compound & space group & system & method & result \\
\hline
pyrite-type PdSb$_2$ (001) & - & 12.9 Å thick & DFT (PBEsol) & avg. NN distance r$_{NN}$ 2.617 angstrom; distance between the top and bottom atomic planes of the slab 10.90 angstrom; minimum interatomic distance 2.594 angstrom \\
ordered In$_{0.5}$Ga$_{0.5}$N & - & (11$\bar{2}$0) slab, roughly 8 angstroms thick, using the ordered phase's crystallographic axes, outermost indium atoms replaced by arsenic & DFT (PBEsol) & avg. NN distance r$_{NN}$ 1.941 angstrom; height difference Δz between the highest and lowest atoms 6.908 angstrom; nearest-neighbour distance from a substitution site to the rest of the slab 1.877 angstrom \\
tr3-CaSi$_2$ (10$\bar{1}$1) & - & 12.9 Å thick & DFT (PBEsol) & avg. NN distance r$_{NN}$ 2.582 angstrom; distance between the top and bottom atomic planes of the slab 10.60 angstrom; minimum interatomic distance 2.354 angstrom \\
In2Sb2SeTe5 & Cm & (010) surface, 8.5 Å film & DFT (PBE) & avg. NN distance r$_{NN}$ 2.772 angstrom; distance between the top and bottom atomic planes of the slab 8.930 angstrom; minimum interatomic distance 2.604 angstrom \\